First-principles data

Within r2SCAN+rVV10, La6GeAs3Cl2 (C2/m) is found to have a plasma energy ħω_p of 3.49 eV, an RMS Fermi velocity of 5.64 ×10⁵ m/s, a ρ·λ of 23.6 ×10⁻¹⁶ Ω m², a ħω_p,min of 3.43 eV, an ωp,max of 3.52 eV and a ρλ along the most favorable axis of 22.6 ×10⁻¹⁶ Ω m².